Calculated properties

With rev-vdW-DF2, we obtain for CH3CNCH3 adsorbed on Al-terminated Ni2Al3(10-11) (remark: this method missed its lab check) a ΔE_form with CH4, NH3 and H2 gases as the energy reference of 1.62 eV.
Calculations on Al on Zr's site next to C on O's site in monoclinic ZrO2 (P21/c) (charge +2, spin 1/2, on the O site with 3 Zr at a mean 2.09 Å, about C1 symmetry, nucleus: Zr with 6 O at 2.02 to 2.29 Å and 1 C at 2.63 Å, 2.63 Å from the atom with the most spin) with PBEsol on HSE06 geometries yield a quadrupolar coupling constant of ⁹¹Zr of 50.2 MHz and a site spin magnetisation (Voronoi-cell integration) of 0.129 electrons.
Calculations on a polar orthorhombic Hf0.5Zr0.5O2(111) thin film (space group Pca2_1) with iridium (111) top and bottom electrodes shorted together (6 cation planes thick, ordered alloy, fcc Ir strained to fit the film, abrupt single-domain model, polarization counted from cubic fluorite, with 1/2 F added for each outermost cation at its top interface, polarized away from the top interface) with PBEsol on r2SCAN+rVV10 geometries (remark: not checked against measurements; includes any change in the interface's reconstruction) yield an energy change from the stoichiometric interface (relative to F2 at 0 K, uncorrected) of -2.40 eV per F added.
Calculations on the cleavage by aqueous H3PO4 of the Mo–N bond in a MoO2(OH)-NHMoO2OH cluster modeling the oxidized surface of molybdenum nitride (microsolvated by 3 additional H2O, etchant at 1 M, associative route (new group binds the metal first), not the lowest identified) with ωB97M-V/SMD//B3LYP-D4 (remark: this method missed its lab check; rough, as a constrained structure stands in for a saddle; the metal has fewer neighbors than in many solids, so may react far more easily than its film; the metal may hold too few waters; ωB97M-V's barriers on metals are below measured ones; forms with a further bridge, which can be much lower, were left out) yield an overall free-energy barrier ΔG‡ (25 °C, largest climb from the reactants or any earlier minimum) of 21.0 kJ/mol.